GGA-PBEsol gives Al diffusion in bulk fcc Ir (remark: the same calculation in r2SCAN missed its lab check) an E_m of the Al–vacancy complex on Ir sites of 2.60 eV.